[PBE+D3(BJ)] Ti3MoS8 in P-6m2, +2.4% strain along [11-20], no Poisson relaxation: energy relative to the unstrained cell = 4.913 meV/atom, uniaxial stress, positive in tension = 3.814 GPa
[PBE+D3(BJ)] Al2SeS in P-6m2, +1.6% biaxial (0001) strain at constant perpendicular cell length: energy relative to the unstrained cell = 4.118 meV/atom, mean in-plane stress, positive in tension = 1.948 GPa
[PBE] Hf3CrC2N2 in P4mm, +1% biaxial (001) strain at constant perpendicular cell length (remark: doubtful): energy relative to the unstrained cell = 4.026 meV/atom
[MACE-MPA-0 (machine-learned potential)] LiFe2ZnAs2 in P4mm, +1% uniaxial strain along [001]: energy relative to the unstrained cell = 0.512 meV/atom, uniaxial stress, positive in tension = 1.114 GPa
[PET-MAD-S 1.6 (machine-learned potential)] SnPtSe4, 2D sheet, under an in-plane biaxial strain of -1.5%: energy relative to the unstrained cell = 5.169 meV/atom, mean in-plane stress, positive in tension = -1.356 N/m
[PET-OMat-S (machine-learned potential)] MgCd3Zn2S6 in P3m1, -1.5% uniaxial strain along [1-100]: energy relative to the unstrained cell = 0.927 meV/atom, uniaxial stress, positive in tension = -0.840 GPa
[PET-MAD-S 1.6 (machine-learned potential)] Ba3Ti2O7 in Fmm2, +1% biaxial strain parallel to (001): energy relative to the unstrained cell = 2.246 meV/atom, mean in-plane stress, positive in tension = 2.446 GPa
[PBEsol] Ba2SnPbO6 in Fm-3m, +0.8% biaxial strain parallel to (110): energy relative to the unstrained cell = 1.405 meV/atom, mean in-plane stress, positive in tension = 2.047 GPa
[RPBE+D4] Mg2ZnO3 in P-3m1, -1.2% uniaxial deformation along [0001]: energy relative to the unstrained cell = 1.257 meV/atom, uniaxial stress, positive in tension = -3.410 GPa
[PBE] hexagonal YAlO3 in P63/mmc, +4.5% biaxial strain in the (11-20) plane, other dimensions held: energy relative to the unstrained cell = 53.21 meV/atom, mean in-plane stress, positive in tension = 14.52 GPa
[PBEsol] In4As3Sb in Amm2, -4.5% biaxial (001) strain at constant perpendicular cell length: energy relative to the unstrained cell = 48.15 meV/atom, mean in-plane stress, positive in tension = -6.345 GPa
[PET-OMAD-S+D3(BJ) (machine-learned potential)] InTe in R3m, +2.4% biaxial (0001) strain at constant perpendicular cell length: energy relative to the unstrained cell = 8.319 meV/atom, mean in-plane stress, positive in tension = 1.622 GPa